| compound | symmetry | system | theory | remark | result |
|---|---|---|---|---|---|
| Pt2Al3 | P-3m1 | freestanding (01-12) thin film (t = 0.63 nm), 9 atomic layers, 300 K, current along [2-1-10] | RPBE on rescaled r2SCAN geometries | not checked against measurements | ballistic conductance per width 4.55 G₀/nm; ballistic conductance per cross-sectional area 0.549 ×10¹⁵ S/m²; ratio to the bulk's ballistic conductance per area 1.16; ratio to the bulk's conductivity (at the same constant relaxation time) 0.808 |
| Nb3Al | Pm-3n | freestanding (100) thin film (t = 0.72 nm), 5 atomic layers, both faces Al/Nb-terminated, 300 K, current along the less conductive in-plane <100> axis | RPBE on rescaled r2SCAN geometries | not checked against measurements; functionals differ widely on its moments | ballistic conductance per width (Fermi level shifted by -0.2 eV) 5.66 G₀/nm; ballistic conductance per width (Fermi level shifted by -0.1 eV) 6.26 G₀/nm; ballistic conductance per width (Fermi level shifted by +0.1 eV) 3.04 G₀/nm; ballistic conductance per width (Fermi level shifted by +0.2 eV) 3.75 G₀/nm |
| TiAl | P4/mmm | freestanding (111) thin film (t = 2.31 nm), indices of the four-atom cell, 10 atomic layers, 300 K, current along [1-10] | PBEsol on rescaled r2SCAN geometries | not checked against measurements; a lower magnetic state may have been missed; functionals differ widely on its moments | ballistic conductance per width 17.6 G₀/nm; ballistic conductance per cross-sectional area 0.594 ×10¹⁵ S/m²; ratio to the bulk's ballistic conductance per area 0.669; ratio to the bulk's conductivity (at the same constant relaxation time) 0.470; share of the ballistic conductance in the majority spin channel 47 % |
| Pt2Si | I4/mmm | free-standing 1.22 nm thick (112) film, 6 atomic layers, 300 K, current along [11-1] | PBEsol + non-self-consistent spin-orbit coupling on rescaled r2SCAN geometries | not checked against measurements | ballistic conductance per width 7.69 G₀/nm; ballistic conductance per cross-sectional area 0.489 ×10¹⁵ S/m²; ratio to the bulk's ballistic conductance per area 0.646; ratio to the bulk's conductivity (at the same constant relaxation time) 0.476 |